shorted metal-ferroelectric-metal structure of Pca2_1 Hf0.5Zr0.5O2(001) with Mo(110) as top and bottom electrodes, 8-cation-layer monodomain film, cation-ordered, sharp interfaces, bcc Mo electrodes strained to the film lattice, 1/2 excess F per terminal cation at the top interface, P referenced to cubic fluorite and directed toward the top electrode / PBEsol on r²SCAN+rVV10 geometries (remark: not checked against measurements; includes any change in the interface's reconstruction) / energy change from the stoichiometric interface (relative to F2 at 0 K, uncorrected): -4.04 eV per F added